rev-vdW-DF2 predicts that Pd-substituted Nb(110) (one host atom replaced in the top layer) has a height of Pd above the clean surface's top atoms of -0.09 Å, a displacement of Pd from the lattice site of 0.09 Å, a distance from Pd to the nearest Nb of 2.71 Å, a Bader charge of Pd of -1.06 e and a largest displacement of a host atom of 0.08 Å.